{"formula": "gas-phase dissociative ionization e⁻ + NiH(iPr-amd) → Ni(iPr-amd)⁺ + H + 2 e⁻", "case": "iPr-amd: N,N'-diisopropylacetamidinato", "xc": "r²SCAN-D4//ωB97X-D3(BJ)", "remark": "not checked against measurements", "thermochemical threshold E_th(0 K) [eV]": 8.76}
{"formula": "gas-phase dissociative ionization e⁻ + Se(NEt2)(OH) → Se(NEt2)⁺ + OH + 2 e⁻", "xc": "r²SCAN-D4//ωB97X-D3(BJ)", "remark": "not checked against measurements", "thermochemical threshold E_th(0 K) [eV]": 9.92}